1. Cr2 Nb1 S1 Se5 (space group Cm), uniaxial [010] strain of -0.5%: rev-vdW-DF2 average volume per atom 20.0 Å3/atom
2. Ir1 Mo1 O6 Ru1 (space group P-3m1), at 4 gigapascals: GGA-PBEsol average volume per atom 9.4 Å3/atom